Calculated properties

r2SCAN+rVV10 gives Rb2Sc2PaTe6 in C2/m a per-atom electron population of the occupied Rb(4p) states of 6.0, a VBM-referenced center of mass of the occupied Rb 4p partial DOS of -12.11 eV, a per-atom electron population of the occupied Sc(3d) states of 1.6, a per-atom electron population of the occupied Pa(6d) states of 2.5, a per-atom electron population of the occupied Pa(5f) states of 1.8 and a VBM-referenced center of mass of the occupied Pa 5f partial DOS of -0.73 eV.
DFT-r2SCAN gives Zr2AlSi3 in Amm2 a K0 of 126 GPa.
r2SCAN+U+rVV10 gives Tl2Fe2Br7 in Cm a mh* (2° from a) of 2.8 m_0, a hole mass along the b-axis of 4.6 m_0 and a mh* (2° from c*) of 9.3 m_0.
DFT-r2SCAN predicts that KZnGaF6 in Imma has a per-atom electron population of the occupied Ga(4p) states of 0.5, a VBM-referenced center of mass of the occupied Ga 4p partial DOS of -4.53 eV, a per-atom electron population of the occupied F(2p) states of 5.7 and a VBM-referenced center of mass of the occupied F 2p partial DOS of -3.01 eV.
DFT-r2SCAN predicts that Na2Zn2O3 in P43212 has a mean Bader effective charge QB of Na of 0.86 e, a mean Bader effective charge QB of Zn of 1.21 e and a mean Bader effective charge QB of O of -1.38 e.
DFT-r2SCAN predicts that Sc2PdGe2 in P4/mbm has a ρλ along the worst axis of 23.2 ×10⁻¹⁶ Ω m².
r2SCAN+U predicts that PuTcF7 in P21 has a saturation magnetisation μ_0M_s of 0.16 T.
DFT-r2SCAN gives Ti2VPt in P42/mmc a reflectivity at 450 nm of 57 %, a reflectivity at 550 nm of 64 %, a reflectivity at 633 nm of 68 % and a reflectivity at 650 nm of 69 %.
DFT-HSE06 gives C2H10ClN2O2P in P21 a computed E_gap of 6.91 eV.
DFT-r2SCAN predicts that V6NiGa in Pm-3 has a bare plasma frequency ωpl of 3.17 eV, a Fermi velocity vF (rms) of 2.17 ×10⁵ m/s, a product of resistivity and mean free path of 12.0 ×10⁻¹⁶ Ω m² and a transport spin polarisation of -16 %.
DFT-r2SCAN predicts that Cs2Ni2US4 in C2/m has an E_f of -1.26 eV atom⁻¹.
DFT-r2SCAN gives Zr4GaP in P4/mcc a per-atom electron population of the occupied P(3p) states of 3.6 and a centroid of the occupied P 3p PDOS (EF = 0) of -4.17 eV.